Simulation summary

Q: What does HSE06 give for Fe on Ga's site next to P on N's site in wurtzite GaN (P63mc) (charge 0, spin 5/2, about C3v symmetry, nucleus: Ga with 4 N at 1.96 to 1.97 Å, 5.54 Å from the atom with the most spin)?
A: The nuclear quadrupole coupling constant (NQCC) of gallium-69 is 5.34 MHz, the η_Q is 0.00, the spin density integrated over the atom's Voronoi cell is 0.003 electrons, the s-projected spin magnetization within the atom's PAW sphere is -0.001 electrons and the p contribution to the site's PAW-sphere spin magnetisation is -0.001 electrons.